DFT results

Task: estimate the r²SCAN+SOC result for ScFrTe<sub>2</sub> [No. 194].
Answer: average volume per atom 37.0 Å³ per atom

Q: What does MACE-MPA-0 (machine-learned potential) give for Al4AsSb3 [Pmm2]?
A: The average volume per atom is 28.1 Å³ per atom.